When the reaction Se-Se + H2S → Se-SH + H-Se of one molecule with one Se-Se bond in non-crystalline GeSe2 (at one 2.36 Å bond picked as typical, with the attacked Se bonded to 1 Se and 1 Ge, and the leaving Se to 1 Ge and 1 Se at an angle of 98° to the bond, with the molecule beside it, before it reacts) is calculated with r2SCAN+rVV10 (remark: a learned potential made the glass), the Bader charge of the attacked Se is -0.26 e, the Bader charge of the leaving Se is -0.24 e, the Bader charge of the molecule's S is 0.06 e and the Bader charge of the transferred H is -0.02 e.